Calculated properties

- TiPtAu [I4mm], (110) surface, film thickness 4.7 Å: DFT-LDA DOS within ~0.2 eV of EF 0.802 states/eV per atom
- Pd3NiGa4 [R3], Zn substituting for Ga (next to 6 Ga, 1 Ni and 6 Pd), 12.5% Zn: DFT (PBEsol) DOS within ~0.4 eV of EF 0.393 states/eV per atom
- SnCdS2 [P-3m1]: r2SCAN meta-GGA density ρ 5.366 g/cc, nearest-neighbor distance averaged over all atoms 2.801 Å, mean interatomic distance between cadmium and its 12 nearest neighbouring atoms 3.259 Å
- CsRbTlSb [Imm2]: r2SCAN meta-GGA bulk modulus B 14 GPa